With HSE06, we obtain for a H interstitial defect (H_i) in monoclinic Zn2Sn2As3N [#5] a charge-state transition level (+1/0) referenced to the VBM of 0.28 eV and a charge-state transition level (+1/0) under the CBM of 0.00 eV. With HSE06, we obtain for O vacancy in NaSn2(PO4)3 [R-3c] (site 36f at 0.02 0.19 0.91) a charge-state transition level (+2/0) referenced to the VBM of 2.38 eV and a charge-state transition level (+2/0) under the CBM of 2.98 eV. Calculations on a Te-site vacancy (VTe) in triclinic Te2O3F2 [#2] (2i position, fractional coordinates 0.12, 0.4, 0.22) with r²SCAN+rVV10 with HSE06 band edges yield a charge-state transition level (0/-3) referenced to the VBM of 2.02 eV, a charge-state transition level (0/-3) under the CBM of 2.64 eV, a charge-state transition level (-3/-4) referenced to the VBM of 2.06 eV and a charge-state transition level (-3/-4) under the CBM of 2.60 eV. With HSE06, we obtain for a K-on-Ba substitution (KBa) in trigonal BaTa2O6 [#162] (remark: further charges may be stable) a charge-state transition level (+1/-1) referenced to the VBM of 0.73 eV and a charge-state transition level (+1/-1) under the CBM of 5.21 eV. With HSE06, we obtain for a Li-on-Zn substitution (LiZn) in monoclinic BaZn2(PO4)2 [#14] (at (0.43, 0.07, 0.71) on a 4e lattice site) (remark: further charges may be stable) a charge-state transition level (0/-1) referenced to the VBM of 1.03 eV and a charge-state transition level (0/-1) under the CBM of 5.09 eV. With r²SCAN with HSE06 band edges, we obtain for a S-site vacancy (VS) in orthorhombic Ag2ZnSiS4 [#31] (on the 2a site, fractional coordinates 0, 0.39, 0.85) a charge-state transition level (+2/0) referenced to the VBM of 0.41 eV, a charge-state transition level (+2/0) under the CBM of 2.13 eV, a charge-state transition level (0/-1) referenced to the VBM of 2.14 eV, a charge-state transition level (0/-1) under the CBM of 0.40 eV, a charge-state transition level (-1/-2) referenced to the VBM of 2.29 eV and a charge-state transition level (-1/-2) under the CBM of 0.25 eV. Calculations on a H interstitial defect (H_i) in trigonal ordered Mg0.5Zn0.5Se [#156] with DD-RSH-CAM yield a charge-state transition level (+1/-1) referenced to the VBM of 2.22 eV and a charge-state transition level (+1/-1) under the CBM of 1.37 eV. With r²SCAN+rVV10 with HSE06 band edges, we obtain for a P-on-Se substitution (PSe) in tetragonal BiIn2Se4 [#126] (remark: further charges may be stable) a charge-state transition level (+1/-1) referenced to the VBM of 0.57 eV and a charge-state transition level (+1/-1) under the CBM of 1.72 eV. Calculations on a K-on-Ba substitution (KBa) in orthorhombic BaCuScS3 [#63] with r²SCAN with HSE06 band edges yield a charge-state transition level (0/-1) referenced to the VBM of 0.03 eV and a charge-state transition level (0/-1) under the CBM of 1.74 eV. With r²SCAN with HSE06 band edges, we obtain for N on C's site in 10H-SiC [P3m1] (site 1a at 0 0 0.68) a charge-state transition level (+1/0) referenced to the VBM of 2.84 eV and a charge-state transition level (+1/0) under the CBM of 0.06 eV. As measured, SiC (4H, P63mc) has a defect level below the conduction band of 50 meV (for N, donor). As measured, SiC (6H, P63mc) has a defect level below the conduction band of 0.1 eV (for N, shallow donor, on-center N, approximate). Calculations on a H interstitial defect (H_i) in type-II clathrate Ge [#227] with r²SCAN with HSE06 band edges (remark: further charges may be stable) yield a charge-state transition level (+1/-1) referenced to the VBM of 1.27 eV and a charge-state transition level (+1/-1) under the CBM of 0.15 eV. With r2SCAN, we obtain for a Ge–Li defect pair (GeAl–LiAl) in wurtzite AlN [#186] a charge-state transition level (+1/0) referenced to the VBM of 0.19 eV and a charge-state transition level (0/-1) referenced to the VBM of 0.88 eV.